With PBEsol+DMFT at 600 K, we obtain for MnHfBr₆ (P3̄1c, no. 163) a magnetic-ion contribution to the states at the poorer edge of that gap of 0.0 %.
With r2SCAN+rVV10, we obtain for SrAgTeCl (P4/nmm, no. 129) a mean atomic volume of 26.3 Å³ per atom.
With r2SCAN+U, we obtain for Na₄Mn₃O₈ (F222, no. 22) a max. atomic moment of 2.72 μB, a spontaneous magnetization of 0.68 T and a magnetic energy difference ΔE = E_other − EFM (lowest-energy other order) of 1 meV per magnetic atom.
With r2SCAN meta-GGA, we obtain for LaRhIrSnGe (P4/nmm, no. 129) a B0 of 141 GPa.
Calculations on Hf₂NSe₂ (P3̄m1, no. 164) with the learned potential PET-MAD, at its own relaxed structure and not DFT's yield a volume after relaxation with a machine learning potential of 19.50 Å³ per atom, a formation energy ΔEf with structures relaxed and evaluated by a machine-learned interatomic potential of -1.554 eV/atom and a ΔE_MLIP vs. competing phases (all phases MLIP-relaxed) of 127 meV per atom.
With r2SCAN meta-GGA, we obtain for V₂CN (R3̄m, no. 166) a G of 196 GPa and an elastic modulus of 478 GPa.
Calculations on Sr4Ta2O9 (P-3m1) with DFT (PBE) yield a formation enthalpy of -2.94 eV/atom.
With r2SCAN meta-GGA, we obtain for Lu2U3O10 (P-1) a max. atomic moment of 1.40 μB, a spontaneous magnetization of 0.25 T and a magnetic energy difference ΔE = E_other − EFM (lowest-energy other order) of 3 meV per magnetic atom.
With r2SCAN meta-GGA, we obtain for Rb₂PtTe₂ (Immm, no. 71) a density of 5.83 g/cc, a formation energy with respect to competing phases of -50 meV per atom and a cohesive energy of 3.30 eV/atom.
Calculations on Tl₂Hg₃Se₄ (Pbcn, no. 60) with r2SCAN+rVV10 yield a magnetic moment per atom of 0.00 μB per atom.
With rev-vdW-DF2, we obtain for titanium tritelluride (P2₁/m, no. 11) a density of 6.64 g/cc, a formation energy with respect to competing phases of 27 meV per atom and a D(EF) of 0.40 per eV per atom.
With r2SCAN+rVV10, we obtain for TeSe2 (P-3m1) a mean atomic volume of 27.5 Å³ per atom.